orthorhombic NiSi [Pnma, #62], solute Co atoms, chemical potentials bounded by the elemental phases or spontaneous vacancy formation, competing compounds not considered by optB86b-vdW on r²SCAN geometries (remark: the same calculation in r2SCAN missed its lab check; this route is in doubt) => equilibrium activation energy Q for diffusion via Si vacancies in the Ni-rich limit, measured from its lowest-energy site 2.66 eV, activation energy for Si-vacancy-mediated diffusion at equilibrium under Si-rich conditions, referenced to the most stable site 5.60 eV